First-principles data

We ran r2SCAN+rVV10 on orthorhombic Cs1 K2 P4 Pd2 Rb1 [Amm2] and found that its calculated minimum vertical gap between the valence and conduction bands is 1.27 eV.
We ran r2SCANh on orthorhombic Ag1 La1 O6 Ti2 [Cmmm] and found that its calculated minimum vertical gap between the valence and conduction bands is 3.14 eV, its calculated band-gap energy (incl. SOC) is 3.12 eV, its density is 6.29 g/cm^3 and its decomposition energy (negative if stable) is 1 meV per atom.